Computed values

Within r²SCAN, Ag1 Au2 Zn1 [No. 123] (at p = 12 GPa) is found to have an average volume per atom of 15 Å³/atom. Mg3RhCd2 [P4/mmm] was studied in r²SCAN, where its frequency of the lowest Γ-point optical mode (negative values denote imaginary frequencies) equals 70.98 cm^-1. Al4 Ta1 [No. 166] was studied in AM05, where its density of states within about 0.2 eV of the Fermi energy equals 0.499 states/eV per atom. Within GGA-PBEsol, Cd2 Cl8 Pd1 Rb2 [No. 12] is found to have a formation energy of -1.3 eV atom⁻¹. Al1 Ga2 Rh3 [No. 123] (using the Co3Ga2Al cell parameters) was studied in GGA-PBEsol, where its frequency of the lowest Γ-point optical mode (negative values denote imaginary frequencies) equals 136.7 cm^-1. Hf2 N4 V1 Zr1 [No. 25] (using the Hf2ZrTaN4 cell parameters) was studied in DFT-LDA, where its density of states within about 0.2 eV of the Fermi energy equals 0.481 states/eV per atom. Within PET-MAD-S 1.6 (machine-learned potential), Ag2InScSe3S [P1] is found to have a Hill-averaged shear modulus G_H of 9.20 GPa, a polycrystalline Young's modulus (Hill) of 25.90 GPa, an isotropic Poisson ratio (VRH) of 0.408, a polycrystalline longitudinal sound velocity of 3.446 km/s, a transverse elastic wave velocity in the polycrystal of 1.359 km/s and a Θ_D (elastic) of 153.1 K. Within WC, BaNi2Si2N [I4/mmm] is found to have a density of states within about 0.2 eV of the Fermi energy of 0.430 states/eV per atom.